DFT results

## orthorhombic AsBrCl4Mg4 (Amm2, No. 38)
DFT-r2SCAN results
mean distance from Br to its 3 nearest neighbours: 2.686 Å

## triclinic ordered Mg0.5Zn0.5Br1.5Cl0.5 (P-1, No. 2)
PBE+D3(BJ) results
mean distance from Br to its 3 nearest neighbours: 2.635 Å

## monoclinic BrCuGaI3 (Cm, No. 8)
PBE+D3(BJ) results
mean distance from Br to its 3 nearest neighbours: 2.838 Å
mean distance from I to its 3 nearest neighbours: 2.773 Å